Relaxed structures from a DFT study of a Si vacancy near the interface of nitrided SiO2 on the polar faces of 4H-SiC

They can include metastable forms and reference structures, such as a clean host or a free molecule. Learned potentials proposed many of the starting structures, and made any amorphous part.

A periodic cell (C83H3N13O62Si121, charge -2), relaxed in r2SCAN:
282
Lattice="11.0972 0 0 -0.4268 11.089 0 -0.4669 -0.38 26.8402" pbc="T T T"
C 7.941 0.694 0.576
C 2.004 1.993 0.718
C 1.313 4.977 0.739
C 3.347 7.277 0.724
C 10.11 2.904 0.79
Si -0.042 6.355 0.821
C 6.403 6.56 0.781
N 4.998 1.369 0.932
O 0.612 7.926 0.881
N 5.445 9.577 0.902
N 7.104 3.617 0.97
N 4.234 4.269 0.971
N 9.254 5.839 0.954
N 8.534 8.883 1.042
N 2.456 10.2 0.967
N 10.466 10.857 1.031
Si 5.076 7.876 1.294
Si 1.525 0.236 1.383
Si 9.682 1.031 1.378
Si 6.675 1.915 1.351
Si 3.752 2.57 1.361
Si 0.751 3.312 1.391
Si 8.806 4.165 1.404
Si 5.878 4.793 1.443
Si 2.978 5.492 1.403
Si 8.151 7.134 1.411
Si 2.05 8.514 1.403
Si 7.206 10.04 1.355
Si 4.154 10.739 1.374
C 9.532 9.838 1.784
C -0.101 6.33 3.174
C 5 7.788 3.216
C 10.072 9.321 3.173
C 1.568 0.393 3.266
C 9.664 1.194 3.267
C 6.702 1.882 3.253
C 3.704 2.603 3.261
C 0.742 3.355 3.266
C 8.831 4.124 3.282
C 5.858 4.848 3.31
C 2.883 5.574 3.276
C 7.988 7.081 3.282
C 2.018 8.522 3.27
C 7.087 10.051 3.261
C 4.136 10.753 3.268
Si 10.56 4.644 3.832
Si 1.555 6.796 3.848
Si 9.732 7.559 3.805
Si 0.693 9.753 3.84
Si 8.809 10.534 3.808
Si 6.26 0.167 3.896
Si 3.273 0.881 3.886
Si 0.282 1.637 3.876
Si 8.403 2.401 3.889
Si 5.419 3.111 3.891
Si 2.441 3.848 3.886
Si 7.569 5.36 3.902
Si 4.578 6.081 3.892
Si 6.705 8.316 3.87
Si 3.717 9.025 3.88
C 9.692 7.571 5.749
C 6.26 0.168 5.803
C 3.279 0.892 5.792
C 0.29 1.634 5.779
C 8.397 2.386 5.793
C 5.42 3.116 5.791
C 2.438 3.854 5.786
C 10.544 4.602 5.763
C 7.553 5.349 5.797
C 4.572 6.083 5.792
C 1.584 6.806 5.777
C 6.69 8.302 5.785
C 3.711 9.027 5.791
C 0.706 9.754 5.759
C 8.814 10.516 5.771
Si 1.565 0.389 6.377
Si 9.674 1.133 6.381
Si 6.698 1.888 6.412
Si 3.715 2.621 6.396
Si 0.72 3.366 6.378
Si 8.836 4.116 6.381
Si 5.848 4.848 6.404
Si 2.864 5.585 6.391
Si -0.134 6.333 6.367
Si 7.987 7.077 6.387
Si 4.992 7.803 6.412
Si 1.993 8.527 6.392
Si 10.094 9.285 6.382
Si 7.124 10.026 6.4
Si 4.131 10.752 6.412
C 1.573 0.382 8.275
C 9.68 1.13 8.278
C 6.697 1.885 8.314
C 3.723 2.623 8.289
C 0.726 3.361 8.282
C 8.824 4.113 8.274
C 5.842 4.842 8.309
C 2.869 5.581 8.289
C -0.141 6.33 8.273
C 7.979 7.065 8.305
C 4.985 7.795 8.316
C 1.995 8.53 8.313
C 10.108 9.279 8.301
C 7.114 10.014 8.312
C 4.128 10.747 8.32
Si -0.129 -0.087 8.92
Si 7.978 0.649 8.927
Si 4.987 1.387 8.933
Si 2.022 2.099 8.872
Si 10.086 2.861 8.857
Si 7.127 3.615 8.925
Si 4.136 4.348 8.935
Si 1.153 5.117 8.874
Si 9.264 5.827 8.917
Si 6.269 6.566 8.933
Si 3.277 7.298 8.943
Si 0.281 8.041 8.933
Si 8.404 8.791 8.929
Si 5.41 9.514 8.943
Si 2.417 10.252 8.942
C 2.034 2.085 10.746
C 10.078 2.854 10.718
C -0.12 -0.082 10.841
C 7.979 0.65 10.836
C 4.983 1.382 10.839
C 7.13 3.615 10.833
C 1.157 5.124 10.75
C 9.265 5.818 10.835
C 6.268 6.561 10.843
C 8.405 8.794 10.837
C 4.138 4.345 10.859
C 3.27 7.287 10.866
C 0.271 8.034 10.86
C 5.403 9.499 10.854
C 2.412 10.244 10.868
Si 0.724 3.352 11.148
Si 9.7 1.16 11.432
Si 6.691 1.889 11.439
Si 8.858 4.081 11.433
Si 7.983 7.063 11.435
Si 1.579 0.409 11.493
Si 3.694 2.616 11.458
Si 5.857 4.838 11.477
Si 2.836 5.557 11.487
Si -0.128 6.293 11.482
Si 4.977 7.766 11.492
Si 1.974 8.51 11.486
Si 10.109 9.295 11.472
Si 7.111 10.014 11.451
Si 4.129 10.741 11.46
C 0.728 3.341 12.877
C 9.717 1.183 13.341
C 6.675 1.895 13.317
C 7.99 7.068 13.309
C 7.102 10.021 13.346
C 3.679 2.622 13.378
C 8.893 4.061 13.364
C 5.896 4.842 13.405
C 2.818 5.516 13.441
C 4.959 7.733 13.428
C 1.958 8.497 13.383
C 10.102 9.322 13.394
C 4.126 10.723 13.36
C 1.581 0.428 13.499
C -0.135 6.265 13.453
Si 6.245 0.17 13.947
Si 0.35 1.851 13.9
Si 8.397 2.369 13.933
Si 2.204 3.748 13.894
Si -0.382 4.394 13.902
Si 7.656 5.341 13.931
Si 3.674 8.995 13.939
Si 8.796 10.565 13.947
Si 3.323 0.899 14.01
Si 5.413 3.136 13.995
Si 9.668 7.592 13.963
Si 6.691 8.275 13.976
Si 4.545 5.971 14.07
Si 1.56 6.744 14.097
Si 0.707 9.756 14.076
C 0.726 3.31 15.2
O 7.955 5.455 15.55
H 6.708 8.27 15.459
O 3.624 0.975 15.641
O 8.375 2.195 15.579
O 3.477 8.957 15.568
O 8.545 10.745 15.588
N 6.288 0.411 15.696
O 4.551 5.679 15.72
N 9.5 7.775 15.682
N 5.365 3.102 15.764
N 0.723 9.44 15.831
N 1.63 6.809 15.888
Si 7.909 0.755 16.202
Si 5.045 1.464 16.302
H 0.709 3.284 16.289
Si 2.123 8.456 16.311
Si 8.993 6.316 16.444
O 10.369 5.449 16.722
Si -0.631 8.778 16.708
Si 5.01 4.488 16.752
Si 0.614 6.268 17.213
O 6.137 5.143 17.733
O 0.024 7.698 17.745
O 7.896 0.852 17.784
O 8.241 6.741 17.781
O 2.571 8.466 17.843
O 9.73 9.687 17.83
O 4.896 1.503 17.921
O 3.921 3.918 17.861
O 1.156 5.665 18.644
Si 6.895 6.312 18.553
O 5.974 7.641 18.687
O 0.33 0.602 18.812
Si 4.007 2.575 18.788
O 2.526 1.976 19.031
Si 10.02 10.456 19.219
Si 7.627 0.374 19.298
Si 2.481 8.841 19.399
O 6.059 10.3 19.351
O 2.122 10.416 19.474
Si 1.732 0.719 19.624
O 9.032 -0.207 19.799
Si 5.563 8.791 19.756
O 7.446 5.774 19.967
O 3.971 8.727 19.998
O 7.411 1.728 20.147
O 10.126 6.196 20.117
Si 0.669 6.364 20.08
O 1.444 7.817 20.121
O 4.658 2.787 20.24
O -0.385 9.769 20.549
Si 8.813 5.49 20.803
O 8.938 3.858 20.906
O 6.255 8.356 21.139
O 1.349 0.84 21.205
Si 7.932 2.668 21.382
O 1.119 5.661 21.467
Si 5.154 2.566 21.768
Si 0.172 10.617 21.849
O 6.564 3.352 21.937
O 5.495 1.021 22.14
O 7.575 10.35 22.128
O 8.623 6.112 22.266
O 8.644 1.75 22.509
Si 6.606 9.119 22.51
O 10.482 -0.059 22.799
O 4.003 3.034 22.776
O 1.238 9.835 22.78
Si 8.924 0.233 23.029
Si 1.276 5.749 23.087
O 5.275 9.724 23.189
Si 5.265 0.157 23.499
O 1.879 4.324 23.521
O 2.358 6.891 23.454
O 7.345 8.105 23.474
Si 7.814 6.568 23.584
O 3.686 0.197 23.729
O 6.486 5.639 23.724
O -0.037 6.06 23.944
Si 3.202 3.6 24.059
Si 2.045 10.31 24.121
O 8.531 -0.147 24.564
O 4.617 7.247 24.65
O 6.075 0.721 24.79
O 4.24 4.616 24.776
Si 5.338 5.805 24.846
Si 3.031 7.494 24.79
O 8.739 6.566 24.878
O 2.666 9.047 24.875
O 1.537 0.063 25.111
O 2.624 2.478 25.069
O -0.09 1.998 25.213
O 9.744 4.207 25.172
O 8.206 2.178 25.34
Si 10.117 5.801 25.303
Si 7.534 0.712 25.554
Si 1.407 1.573 25.697
Si 9.665 2.74 25.799
O 2.53 6.739 26.137
O 6.138 5.861 26.229
H 1.035 4.449 26.506

A periodic cell (C83H3N13O62Si121, charge -3, net moment 1 μB), relaxed in r2SCAN:
282
Lattice="11.0972 0 0 -0.4268 11.089 0 -0.4669 -0.38 26.8402" pbc="T T T"
C 8.02 0.671 0.587
C 2.104 2.134 0.728
N 0.013 0.189 0.805
C 10.127 2.994 0.816
C 6.333 6.512 0.803
C 3.333 7.318 0.753
N 5.043 1.383 0.949
C 1.239 5.145 0.853
N 5.467 9.561 0.906
N 7.112 3.603 0.992
N 4.235 4.3 0.991
N 9.196 5.821 0.999
N 2.492 10.281 0.973
N 8.42 8.701 1.096
Si -0.204 6.785 1.214
Si 1.583 0.376 1.331
Si 9.843 1.145 1.287
Si 5.048 7.861 1.313
Si 7.182 9.988 1.329
Si 6.716 1.9 1.363
Si 3.794 2.615 1.36
Si 0.782 3.429 1.395
Si 8.812 4.186 1.425
Si 2.945 5.538 1.416
Si 1.938 8.526 1.395
Si 4.156 10.752 1.377
Si 5.865 4.774 1.451
Si 8.057 7.018 1.469
C 9.748 8.532 1.746
C 9.696 1.137 3.227
C 5.007 7.778 3.238
C 10.051 9.185 3.15
C 7.136 10.03 3.244
C 1.593 0.381 3.261
C 6.732 1.86 3.268
C 3.729 2.592 3.276
C 0.758 3.354 3.283
C 8.844 4.095 3.315
C 5.862 4.821 3.331
C 2.892 5.574 3.307
C -0.109 6.349 3.267
C 2.046 8.519 3.313
C 4.17 10.739 3.282
C 7.952 7.015 3.355
Si 10.572 4.624 3.849
Si 0.698 9.722 3.793
Si 8.857 10.485 3.815
Si 6.293 0.148 3.891
Si 3.292 0.863 3.883
Si 0.313 1.613 3.85
Si 8.438 2.358 3.879
Si 5.436 3.085 3.9
Si 2.461 3.839 3.893
Si 7.56 5.309 3.944
Si 4.588 6.065 3.906
Si 1.578 6.804 3.883
Si 9.683 7.506 3.897
Si 6.711 8.284 3.883
Si 3.728 9.016 3.887
C 6.289 0.142 5.808
C 3.3 0.87 5.801
C 0.31 1.616 5.776
C 8.424 2.352 5.797
C 5.44 3.09 5.807
C 2.458 3.835 5.801
C 10.561 4.58 5.785
C 7.56 5.311 5.837
C 4.589 6.064 5.814
C 1.595 6.788 5.809
C 9.687 7.525 5.823
C 6.703 8.282 5.805
C 3.733 9.011 5.812
C 0.71 9.732 5.75
C 8.852 10.478 5.757
Si 1.579 0.364 6.364
Si 9.704 1.109 6.373
Si 6.722 1.863 6.411
Si 3.731 2.597 6.399
Si 0.74 3.343 6.379
Si 8.853 4.084 6.391
Si 5.857 4.82 6.421
Si 2.879 5.566 6.402
Si -0.121 6.304 6.394
Si 7.987 7.043 6.418
Si 5.004 7.786 6.423
Si 2.008 8.516 6.389
Si 10.119 9.248 6.392
Si 7.145 10 6.398
Si 4.153 10.733 6.413
C 1.588 0.362 8.276
C 9.698 1.104 8.279
C 6.715 1.864 8.321
C 3.738 2.603 8.299
C 0.742 3.338 8.292
C 8.84 4.088 8.288
C 5.852 4.819 8.328
C 2.884 5.561 8.305
C -0.125 6.306 8.298
C 7.984 7.041 8.333
C 4.999 7.775 8.332
C 2.008 8.514 8.322
C 10.124 9.258 8.315
C 7.136 9.995 8.315
C 4.147 10.73 8.329
Si -0.111 -0.108 8.921
Si 7.996 0.629 8.927
Si 5.004 1.369 8.935
Si 2.037 2.077 8.873
Si 10.103 2.837 8.858
Si 7.141 3.594 8.929
Si 4.147 4.327 8.943
Si 1.169 5.094 8.883
Si 9.277 5.804 8.926
Si 6.277 6.545 8.946
Si 3.29 7.281 8.947
Si 0.297 8.021 8.939
Si 8.419 8.77 8.935
Si 5.428 9.496 8.943
Si 2.433 10.235 8.941
C 10.092 2.834 10.723
C -0.105 -0.098 10.846
C 7.994 0.633 10.842
C 4.997 1.367 10.846
C 2.048 2.067 10.752
C 7.144 3.597 10.841
C 1.17 5.104 10.761
C 9.277 5.8 10.846
C 8.419 8.778 10.846
C 4.15 4.327 10.869
C 6.279 6.543 10.856
C 3.282 7.271 10.873
C 0.284 8.017 10.869
C 5.419 9.484 10.86
C 2.427 10.228 10.874
Si 0.737 3.333 11.15
Si 9.715 1.143 11.433
Si 6.705 1.872 11.44
Si 8.871 4.063 11.434
Si 7.995 7.046 11.438
Si 1.593 0.394 11.493
Si 3.707 2.598 11.459
Si 5.869 4.82 11.479
Si 2.847 5.541 11.487
Si -0.116 6.276 11.483
Si 4.989 7.751 11.492
Si 1.988 8.495 11.487
Si 10.123 9.28 11.472
Si 7.125 9.999 11.454
Si 4.143 10.726 11.46
C 0.738 3.326 12.882
C 9.729 1.17 13.345
C 6.687 1.882 13.319
C 8.002 7.057 13.313
C 3.69 2.608 13.381
C 8.905 4.049 13.366
C 5.907 4.829 13.407
C 2.826 5.503 13.439
C 4.97 7.721 13.429
C 1.97 8.484 13.386
C 10.115 9.312 13.396
C 7.113 10.008 13.353
C 4.138 10.71 13.364
C 1.594 0.416 13.504
C -0.125 6.252 13.455
Si 6.256 0.158 13.949
Si 0.361 1.837 13.904
Si 8.41 2.358 13.929
Si 2.216 3.735 13.895
Si -0.371 4.382 13.903
Si 7.666 5.329 13.929
Si 3.686 8.982 13.938
Si 3.334 0.885 14.012
Si 5.424 3.124 13.991
Si 9.681 7.582 13.959
Si 6.702 8.262 13.977
Si 8.807 10.554 13.95
Si 4.552 5.961 14.059
Si 1.568 6.73 14.092
Si 0.72 9.745 14.074
C 0.737 3.301 15.205
O 7.96 5.451 15.55
H 6.717 8.255 15.46
O 3.635 0.963 15.644
O 8.387 2.193 15.575
O 3.491 8.94 15.569
O 8.554 10.74 15.592
N 6.299 0.406 15.7
O 4.54 5.675 15.706
N 9.513 7.778 15.677
N 5.372 3.097 15.759
N 0.739 9.434 15.83
N 1.629 6.796 15.883
Si 7.92 0.755 16.198
Si 5.055 1.46 16.301
H 0.721 3.277 16.295
Si 2.133 8.44 16.302
Si 8.988 6.328 16.438
Si 5.004 4.487 16.732
O 10.354 5.452 16.733
Si -0.62 8.782 16.704
Si 0.609 6.265 17.205
O 6.125 5.162 17.699
O 8.209 6.794 17.747
O 0.024 7.696 17.74
O 7.909 0.875 17.777
O 3.915 3.926 17.842
O 2.582 8.431 17.833
O 9.758 9.699 17.827
O 4.902 1.513 17.919
Si 6.864 6.344 18.512
O 1.15 5.668 18.637
O 5.928 7.662 18.664
O 0.277 0.656 18.818
Si 3.996 2.585 18.769
O 2.508 1.989 18.968
Si 10.006 10.476 19.221
Si 7.609 0.384 19.281
O 6.019 10.332 19.299
Si 2.453 8.859 19.372
O 2.07 10.43 19.38
Si 1.709 0.745 19.582
Si 5.527 8.828 19.725
O 8.994 -0.243 19.777
O 7.423 5.777 19.903
O 3.938 8.776 19.99
O 7.397 1.733 20.133
O 10.111 6.212 20.107
Si 0.657 6.381 20.062
O 1.413 7.845 20.099
O 4.622 2.797 20.227
O -0.381 9.818 20.553
Si 8.78 5.501 20.753
O 8.922 3.872 20.855
O 6.238 8.422 21.101
O 1.387 0.876 21.171
Si 7.903 2.698 21.355
O 1.14 5.683 21.432
Si 5.12 2.638 21.767
Si 0.185 10.68 21.846
O 6.542 3.417 21.877
O 7.576 10.401 22.111
O 5.474 1.11 22.18
O 8.5 6.126 22.192
O 8.605 1.804 22.501
Si 6.58 9.189 22.476
O 3.967 3.159 22.738
O 10.48 0.044 22.752
O 1.24 9.913 22.791
Si 8.92 0.29 23.017
Si 1.22 5.789 23.06
O 5.259 9.8 23.156
O 7.282 8.138 23.422
Si 5.269 0.225 23.534
O 1.804 4.371 23.529
Si 7.658 6.577 23.486
O 2.255 6.945 23.491
O 6.323 5.681 23.651
O 3.695 0.247 23.776
O -0.181 6.09 23.768
Si 3.149 3.664 24.048
Si 2.031 10.381 24.155
O 8.553 -0.116 24.541
O 4.554 7.312 24.622
O 6.122 0.76 24.806
O 4.153 4.683 24.788
O 8.556 6.497 24.777
Si 2.968 7.542 24.818
Si 5.253 5.865 24.854
O 2.62 9.097 24.891
O 2.634 2.505 25.022
O 1.516 0.143 25.114
Si 9.997 5.896 25.124
O -0.054 2.121 25.225
O 9.796 4.308 25.265
O 8.264 2.211 25.351
Si 7.592 0.738 25.574
Si 1.42 1.649 25.733
Si 9.701 2.818 25.845
O 6.078 5.898 26.221
O 2.535 6.766 26.159
O -0.547 6.709 26.363
H 0.851 4.735 26.6

A periodic cell (C83H3N13O62Si121, charge -3, net moment 1 μB), relaxed in r2SCAN:
282
Lattice="11.0972 0 0 -0.4268 11.089 0 -0.4669 -0.38 26.8402" pbc="T T T"
C 7.981 0.699 0.564
C 2.008 2.071 0.73
C 3.204 7.38 0.724
C 10.098 3.024 0.813
C 6.227 6.486 0.791
N 8.041 8.674 0.757
C 1.184 5.127 0.892
N 5.38 9.624 0.895
N 5.056 1.463 0.954
N 7.093 3.644 0.992
N 4.153 4.306 0.986
N 9.146 5.873 1.006
N 2.656 10.433 0.957
N 0.496 9.421 1.112
Si 7.117 9.954 1.218
Si 1.47 0.149 1.343
Si 9.849 1.153 1.282
Si 10.815 6.586 1.252
Si 5.009 7.913 1.288
Si 6.729 1.94 1.358
Si 3.734 2.605 1.36
Si 0.752 3.391 1.413
Si 8.776 4.213 1.433
Si 5.801 4.777 1.441
Si 2.892 5.565 1.428
Si 7.957 7.132 1.368
Si 2.1 8.834 1.393
Si 4.233 10.859 1.398
C 10.655 8.609 1.759
C 9.714 1.123 3.224
C 5.022 7.791 3.22
C 10.219 9.119 3.174
C 7.16 10.028 3.198
C 1.583 0.356 3.269
C 6.746 1.87 3.263
C 3.721 2.597 3.274
C 0.756 3.331 3.297
C 8.846 4.093 3.314
C 5.854 4.828 3.321
C 2.889 5.581 3.306
C -0.113 6.289 3.292
C 7.981 7.049 3.299
C 2.088 8.533 3.283
C 4.203 10.77 3.305
Si 8.9 10.435 3.74
Si 6.735 8.302 3.848
Si 6.337 0.151 3.888
Si 3.298 0.869 3.877
Si 0.324 1.594 3.865
Si 8.446 2.349 3.874
Si 5.442 3.088 3.893
Si 2.458 3.839 3.896
Si 10.572 4.588 3.881
Si 7.567 5.333 3.911
Si 4.592 6.078 3.896
Si 1.585 6.81 3.867
Si 9.702 7.479 3.912
Si 3.769 9.032 3.891
Si 0.771 9.721 3.891
C 8.883 10.459 5.721
C 6.315 0.144 5.807
C 3.31 0.875 5.8
C 0.327 1.606 5.784
C 8.438 2.349 5.794
C 5.45 3.091 5.801
C 2.465 3.838 5.803
C 10.57 4.566 5.802
C 7.572 5.318 5.816
C 4.598 6.069 5.805
C 1.606 6.797 5.8
C 9.701 7.524 5.819
C 6.717 8.281 5.787
C 3.75 9.013 5.81
C 0.756 9.732 5.804
Si 1.604 0.368 6.39
Si 9.717 1.095 6.359
Si 6.736 1.863 6.408
Si 3.743 2.601 6.398
Si 0.751 3.335 6.389
Si 8.858 4.081 6.388
Si 5.869 4.824 6.408
Si 2.889 5.57 6.396
Si -0.107 6.299 6.392
Si 7.996 7.045 6.41
Si 5.023 7.787 6.416
Si 2.037 8.512 6.414
Si 10.143 9.245 6.393
Si 7.171 9.995 6.38
Si 4.173 10.738 6.406
C 1.605 0.365 8.292
C 9.71 1.098 8.271
C 6.728 1.865 8.319
C 3.751 2.604 8.299
C 0.756 3.336 8.297
C 8.848 4.088 8.286
C 5.865 4.821 8.32
C 2.896 5.563 8.301
C -0.111 6.306 8.296
C 7.998 7.041 8.327
C 5.015 7.776 8.327
C 2.029 8.509 8.335
C 10.139 9.256 8.316
C 7.155 9.993 8.305
C 4.163 10.731 8.325
Si -0.098 -0.109 8.923
Si 8.009 0.627 8.922
Si 5.018 1.369 8.934
Si 2.052 2.079 8.882
Si 10.113 2.833 8.854
Si 7.152 3.594 8.928
Si 4.161 4.327 8.939
Si 1.182 5.093 8.883
Si 9.289 5.803 8.923
Si 6.292 6.545 8.942
Si 0.313 8.019 8.942
Si 8.434 8.769 8.933
Si 5.445 9.496 8.937
Si 2.451 10.235 8.947
Si 3.308 7.278 8.951
C 10.103 2.833 10.72
C -0.093 -0.098 10.848
C 8.006 0.632 10.839
C 5.009 1.366 10.845
C 2.061 2.068 10.758
C 7.155 3.597 10.84
C 1.182 5.105 10.761
C 9.289 5.8 10.844
C 8.432 8.777 10.845
C 4.162 4.328 10.866
C 6.291 6.543 10.853
C 3.297 7.27 10.876
C 0.297 8.017 10.871
C 5.433 9.484 10.856
C 2.441 10.227 10.877
Si 0.748 3.333 11.151
Si 9.725 1.142 11.433
Si 6.717 1.872 11.439
Si 8.882 4.062 11.433
Si 8.007 7.046 11.437
Si 1.606 0.393 11.496
Si 3.72 2.599 11.46
Si 5.88 4.821 11.477
Si 2.86 5.54 11.488
Si -0.104 6.276 11.484
Si 5.003 7.752 11.493
Si 2.001 8.494 11.489
Si 10.135 9.28 11.474
Si 7.138 9.998 11.453
Si 4.157 10.725 11.461
C 0.747 3.326 12.883
C 9.739 1.17 13.345
C 6.698 1.882 13.319
C 8.012 7.056 13.312
C 3.702 2.609 13.382
C 8.915 4.049 13.367
C 5.917 4.829 13.406
C 2.837 5.502 13.441
C 4.982 7.722 13.43
C 1.98 8.483 13.389
C 10.125 9.311 13.398
C 7.125 10.008 13.352
C 4.149 10.709 13.365
C 1.604 0.415 13.506
C -0.115 6.251 13.456
Si 6.268 0.158 13.949
Si 0.371 1.837 13.905
Si 8.42 2.358 13.93
Si 2.226 3.735 13.896
Si -0.362 4.382 13.905
Si 7.675 5.329 13.929
Si 3.696 8.981 13.941
Si 3.345 0.885 14.011
Si 5.435 3.124 13.992
Si 9.69 7.581 13.961
Si 6.713 8.262 13.977
Si 8.818 10.554 13.951
Si 4.564 5.962 14.059
Si 1.577 6.729 14.093
Si 0.729 9.745 14.076
C 0.747 3.301 15.206
H 6.729 8.256 15.46
O 3.645 0.964 15.644
O 8.398 2.193 15.576
O 7.961 5.45 15.551
O 3.497 8.938 15.571
O 8.564 10.741 15.594
N 6.309 0.407 15.701
O 4.554 5.677 15.708
N 9.515 7.777 15.679
N 5.385 3.099 15.761
N 0.744 9.432 15.834
N 1.634 6.794 15.885
Si 7.93 0.756 16.2
Si 5.064 1.461 16.3
H 0.732 3.277 16.296
Si 2.139 8.437 16.305
Si 8.989 6.327 16.441
Si 5.012 4.488 16.735
O 10.356 5.45 16.733
Si -0.617 8.78 16.706
Si 0.611 6.263 17.205
O 6.124 5.163 17.716
O 0.028 7.694 17.742
O 7.915 0.875 17.78
O 3.913 3.924 17.834
O 8.21 6.786 17.754
O 2.588 8.427 17.836
O 9.754 9.692 17.831
O 4.905 1.513 17.918
Si 6.864 6.351 18.523
O 1.146 5.664 18.639
O 5.931 7.671 18.67
O 0.27 0.652 18.817
Si 3.99 2.582 18.761
O 2.503 1.982 18.957
Si 10 10.473 19.223
Si 7.606 0.388 19.284
O 6.015 10.337 19.303
Si 2.454 8.855 19.375
O 2.065 10.425 19.379
Si 1.705 0.741 19.577
Si 5.527 8.833 19.735
O 8.989 -0.246 19.785
O 7.415 5.805 19.928
O 3.938 8.777 19.998
O 7.392 1.737 20.135
O 10.104 6.217 20.107
Si 0.649 6.382 20.061
O 1.413 7.841 20.102
O 4.609 2.797 20.222
O -0.385 9.814 20.554
Si 8.774 5.517 20.77
O 8.895 3.885 20.865
O 6.24 8.432 21.111
O 1.384 0.874 21.167
Si 7.885 2.704 21.36
O 1.123 5.677 21.431
Si 5.094 2.614 21.762
Si 0.178 10.681 21.844
O 6.513 3.395 21.893
O 7.559 10.418 22.136
O 5.433 1.078 22.156
O 8.528 6.136 22.219
O 8.605 1.818 22.501
Si 6.578 9.191 22.493
O 10.473 0.048 22.748
O 3.929 3.116 22.732
O 1.231 9.913 22.792
Si 8.917 0.308 23.026
Si 1.232 5.791 23.055
O 5.247 9.787 23.171
O 7.297 8.146 23.433
Si 5.252 0.215 23.53
O 1.782 4.36 23.525
Si 7.693 6.593 23.521
O 2.306 6.924 23.453
O 6.362 5.684 23.671
O 3.681 0.236 23.806
O -0.136 6.143 23.805
Si 3.126 3.646 24.04
Si 2.012 10.369 24.164
O 8.569 -0.069 24.561
O 4.562 7.303 24.634
O 4.147 4.673 24.744
O 6.117 0.786 24.773
Si 5.255 5.848 24.843
O 8.607 6.53 24.806
Si 2.974 7.53 24.798
O 2.587 9.074 24.89
O 2.592 2.501 25.03
O 1.481 0.12 25.125
O -0.106 2.074 25.228
Si 10.045 5.924 25.156
O 8.233 2.264 25.343
O 9.84 4.328 25.266
Si 7.572 0.778 25.57
Si 1.384 1.635 25.736
Si 9.679 2.839 25.839
O 2.515 6.751 26.134
O 6.044 5.839 26.225
O -0.474 6.664 26.437
H 0.804 4.713 26.641
